Compound	Symmetry	Case	Method	Result
ordered TaNiGe0.5Si0.5	Pmc21, no. 26	-	HSE06 hybrid DFT	mean density of states in a window of roughly ±0.4 eV centred on EF 0.368 states/eV per atom
Si2CP4	Aea2	+3.6% shear strain between [010] and [100]	DFT (PBEsol)	mean density of states in a window of roughly ±0.4 eV centred on EF 0.156 states/eV per atom; E_strained − E_unstrained 0.455 meV atom⁻¹; shear stress component 0.212 GPa